Calculated properties

Calculations on a neutral H interstitial in W3VS5Se3 (P3m1) (36-atom cell, from the pure elements) with LDA (remark: doubtful: it includes the strain energy of another functional's geometry) yield a formation energy of -0.6 eV.
With MACE-MPA-0 (machine-learned potential), we obtain for a neutral Co vacancy in CoAl2 (P4/mmm) (24-atom cell, Al-rich) a formation energy of 0.5 eV.
Calculations on a neutral Ag-on-Sc antisite in ScPdAuAg (I-4m2) (32-atom cell, from the pure elements) with HSE (remark: doubtful: it includes the strain energy of another functional's geometry) yield a formation energy of 2.1 eV.
With r²SCAN, we obtain for neutral antisite Pd on the Au sublattice (Pd_Au) in PdAuIn4 (P4/mmm) (24-atom supercell, elemental reference states) a formation energy of -0.5 eV.
Calculations on the neutral Se vacancy (V_Se) (site 2 of 5) in SnPt2SSe5 (P3m1) (36-atom supercell, elemental reference states) with rev-vdW-DF2 (remark: doubtful: it includes the strain energy of another functional's geometry) yield a formation energy of 2.1 eV.
Calculations on the neutral Cl vacancy (V_Cl) (5-fold site) in CsAgCl3 (I4/mmm) (40-atom supercell, elemental reference states) with r²SCAN (remark: doubtful) yield a formation energy of 0.8 eV.
With GAM, we obtain for the neutral N vacancy (V_N) (next to 5 Mo and 1 Ti) in Ti5Mo3N4 (Pmm2) (24-atom supercell, elemental reference states) (remark: doubtful: it includes the strain energy of another functional's geometry) a formation energy of 0.4 eV.
With TM, we obtain for the neutral C vacancy (V_C) in YFeC (P42/mmc) (24-atom supercell, elemental reference states) (remark: doubtful: it includes the strain energy of another functional's geometry) a formation energy of 1.6 eV.
With HSE, we obtain for a neutral interstitial Cu atom (Cu_i) in BeP2 (beryllium diphosphide) (P21/c) (24-atom host supercell, Be-rich regime) a formation energy of 1.8 eV.
With GGA-PBEsol, we obtain for a neutral interstitial O atom (O_i) in Ca2Mg3Zn (R-3m) (24-atom supercell, elemental reference states) (remark: doubtful) a formation energy of -4.7 eV.
With LDA, we obtain for neutral antisite Ge on the Li sublattice (Ge_Li) in Li2PbGeSe4 (I-42m) (32-atom supercell, elemental reference states) (remark: doubtful: it includes the strain energy of another functional's geometry) a formation energy of 2.9 eV.
With r²SCAN, we obtain for the neutral Se vacancy (V_Se) (site 2 of 2) in Y8PSe4S3 (R-3m) (32-atom supercell, elemental reference states) a formation energy of 4.3 eV.
With GGA-PBEsol, we obtain for the neutral Co vacancy (V_Co) in RuCo2Ni (P4/mmm) (32-atom supercell, elemental reference states) a formation energy of 1.8 eV.
With GGA-PBEsol, we obtain for the neutral Rh vacancy (V_Rh) in FeRh2S4 (I41/amd) (28-atom supercell, elemental reference states) a formation energy of 1.8 eV.
With r²SCAN, we obtain for the neutral Al vacancy (V_Al) (site 1 of 2) in InAl2BP4 (Pm) (32-atom supercell, elemental reference states) a formation energy of 3.9 eV.
Calculations on a neutral In vacancy in InGa3S4 (R3m) (32-atom cell, from the pure elements) with PBEsol+D3 (remark: doubtful: it includes the strain energy of another functional's geometry) yield a formation energy of 3.4 eV.
Calculations on a neutral P-on-As antisite (site 3 of 3) in In4PAs3 (Pm) (32-atom cell, from the pure elements) with N12 (remark: doubtful: it includes the strain energy of another functional's geometry) yield a formation energy of 0.0 eV.
Calculations on a neutral Hf vacancy (site 1 of 2) in Hf2TiMo3N6 (P1) (36-atom cell, from the pure elements) with optPBE-vdW (remark: doubtful: it includes the strain energy of another functional's geometry) yield a formation energy of 3.7 eV.
With HSE, we obtain for a neutral Mg self-interstitial (Mg_i) in Mg3Y3PtCuZn (P3) (27-atom supercell, elemental reference states) (remark: doubtful: it includes the strain energy of another functional's geometry) a formation energy of 2.2 eV.
With HSE, we obtain for a neutral Se vacancy (site 3 of 3) in Pb3SnSSe3 (Pmm2) (32-atom cell, from the pure elements) (remark: doubtful) a formation energy of 2.0 eV.
With optB88-vdW, we obtain for a neutral In vacancy (12-fold site) in BaPt4In6 (P-6m2) (33-atom cell, from the pure elements) (remark: doubtful: it includes the strain energy of another functional's geometry) a formation energy of 1.3 eV.
Calculations on neutral antisite Hg on the Te sublattice (Hg_Te) in KNaHgTe2 (I-4m2) (25-atom supercell, elemental reference states) with GGA-PBEsol yield a formation energy of 1.1 eV.
With HSE, we obtain for the neutral Na vacancy (V_Na) (site 1 of 2) in Na2LiTlCl6 (R3) (40-atom supercell, elemental reference states) (remark: doubtful: it includes the strain energy of another functional's geometry) a formation energy of 5.9 eV.
Calculations on a neutral Ru vacancy in MgRuAs (P-62m) (54-atom cell, from the pure elements) with SevenNet-l3i5 (machine-learned potential) (remark: doubtful: it relaxed to a cell whose proportions differ from the given one's by over 8%) yield a formation energy of 0.5 eV.
Calculations on the neutral Zn vacancy (V_Zn) (site 2 of 2) in CdZnO2 (R3m) (32-atom supercell, elemental reference states) with N12 (remark: doubtful: it includes the strain energy of another functional's geometry) yield a formation energy of 5.4 eV.
Calculations on a neutral interstitial O atom (O_i) in TiSnS3Se (P3m1) (36-atom supercell, elemental reference states) with r2SCAN+rVV10 (remark: doubtful: it includes the strain energy of another functional's geometry) yield a formation energy of -1.0 eV.
Calculations on the neutral Al vacancy (V_Al) (site 2 of 3) in FeCo4Al5 (P4/mmm) (40-atom supercell, elemental reference states) with r²SCAN (remark: doubtful) yield a formation energy of 2.7 eV.
Calculations on the neutral Bi vacancy (V_Bi) in SrBi2O6 (P63/mcm) (36-atom supercell, elemental reference states) with r²SCAN yield a formation energy of 10.6 eV.
Calculations on a neutral interstitial Li atom (Li_i) in TiSiC2 (P-4m2) (32-atom supercell, elemental reference states) with GGA-PBEsol yield a formation energy of 0.2 eV.
With SevenNet-0 (machine-learned potential), we obtain for the neutral Pd vacancy (V_Pd) (site 2 of 3) in Ca4RhPd3 (P4/mmm) (32-atom supercell, elemental reference states) a formation energy of 1.1 eV.
Calculations on neutral antisite Ag on the Ti sublattice (Ag_Ti) in Ag3InTiSe4 (P-43m) (36-atom supercell, elemental reference states) with HSE (remark: doubtful: it includes the strain energy of another functional's geometry) yield a formation energy of 5.0 eV.
Calculations on a neutral Au-on-Zn antisite (11-fold site) in Au2Zn3Sn2 (P63/mmc) (42-atom cell, from the pure elements) with vdW-DF-C09 (remark: doubtful: it includes the strain energy of another functional's geometry) yield a formation energy of -0.4 eV.